gaseous Li(iPr-amd), iPr-amd: N,N'-diisopropylacetamidinato
functional: PBE0-D3(BJ)
Li-N distance (centre to ligand): 1.873 Å
intrinsic atomic orbital charge on the central Li: 0.83 e
Bader charge on the central Li: 0.91 e

gaseous [Li(NMe2)]2
functional: PBE0-D3(BJ)
Li-N distance (centre to ligand): 1.922 Å
intrinsic atomic orbital charge on the central Li: 0.84 e
Bader charge on the central Li: 0.89 e
distance between the two central atoms: 2.267 Å

gaseous Li(NEtMe)
functional: PBE0-D3(BJ)
Li-N distance (centre to ligand): 1.744 Å
intrinsic atomic orbital charge on the central Li: 0.88 e
Bader charge on the central Li: 0.90 e